First-principles data

We ran vdW-DF-cx on hafnium on the bismuth site (Hf_Bi) in magnesium bismuth oxide (MgBi2O6) (P42/mnm) (1/8 substitution) and found that its calculated highest occupied to lowest unoccupied eigenvalue gap is 0.000 eV. We ran r2SCAN meta-GGA on cadmium on the lithium site (Cd_Li) (site 1 of 2) in lithium tantalum oxide (Li2TaO3) (Fddd) (6.25% Cd-doped) (remark: doubtful: a missing or small moment may come from starting with too little spin, or none) and found that its calculated highest occupied to lowest unoccupied eigenvalue gap is 0.000 eV. When iridium on the indium site (Ir_In) in wurtzite InSb (P63mc) (5.56% Ir-doped) is calculated with HSE06 hybrid DFT, the calculated highest occupied to lowest unoccupied eigenvalue gap is 0.000 eV. We ran CAM-B3LYP on rhenium on the lithium site (Re_Li) in α-Li2O (1/32 substitution) and found that its calculated highest occupied to lowest unoccupied eigenvalue gap is 4.961 eV, its M_tot per cell is 4 Bohr magnetons and its maximum spin magnetic moment on a single atom is 1.893 Bohr magnetons. We ran GGA-PBEsol on vanadium on the zirconium site in zircon-type ZrSiO4 (1/8 substitution) and found that its calculated highest occupied to lowest unoccupied eigenvalue gap is 0.739 eV. We ran r2SCAN meta-GGA on a neutral cadmium-site vacancy (V_Cd) (site 1 of 2) in cadmium oxide (CdO) (Pmmn) (24 atoms/cell) and found that its calculated highest occupied to lowest unoccupied eigenvalue gap is 0.000 eV. When neutral antisite calcium on the ruthenium sublattice (Ca_Ru) in calcium lanthanum ruthenium oxide (CaLa2RuO6) (P21/c) (40 atoms/cell) is calculated with HSE06 hybrid DFT, the calculated highest occupied to lowest unoccupied eigenvalue gap is 0.036 eV, the M_tot per cell is 8 Bohr magnetons and the maximum spin magnetic moment on a single atom is 1.855 Bohr magnetons. When a neutral lithium interstitial (Li_i) in CsVS2O8 (P-3) (36 atoms/cell) is calculated with HSE06 hybrid DFT, the calculated highest occupied to lowest unoccupied eigenvalue gap is 0.130 eV, the M_tot per cell is 7 Bohr magnetons and the maximum spin magnetic moment on a single atom is 1.928 Bohr magnetons. When cobalt on the germanium site (Co_Ge) in orthorhombic CuGeO3 (1/6 substitution) is calculated with N12 (remark: not the ground state), the calculated highest occupied to lowest unoccupied eigenvalue gap is 0.189 eV. When molybdenum on the selenium site (Mo_Se) in beta-InSe (P63/mmc) (1/16 substitution) is calculated with HSE06 hybrid DFT, the calculated highest occupied to lowest unoccupied eigenvalue gap is 0.000 eV, the M_tot per cell is 2 Bohr magnetons and the maximum spin magnetic moment on a single atom is 1.767 Bohr magnetons. We ran HSE06 hybrid DFT on ordered PbSn2S1.5Se1.5 (P2/m) and found that its calculated highest occupied to lowest unoccupied eigenvalue gap is 0.072 eV. When Ge substituting for As (site 4 of 6) in In3Ga2AlAs6 (Pm) (1 in 24) is calculated with r2SCAN meta-GGA, the calculated highest occupied to lowest unoccupied eigenvalue gap is 0.000 eV. When neutral interstitial beryllium (Be_i) in beryllium vanadium oxide (BeV2O6) (C2) (36 atoms/cell) is calculated with GGA-PBEsol, the calculated highest occupied to lowest unoccupied eigenvalue gap is 0.089 eV. We ran optB88-vdW on In2Al5P3Sb4 (R3m) and found that its calculated highest occupied to lowest unoccupied eigenvalue gap is 0.000 eV. We ran GGA-PBEsol on AgCd2InSe4 (I-42m) and found that its calculated highest occupied to lowest unoccupied eigenvalue gap is 0.116 eV. We ran rVV10 on In5GaSe3S3 (P1) and found that its calculated highest occupied to lowest unoccupied eigenvalue gap is 0.152 eV.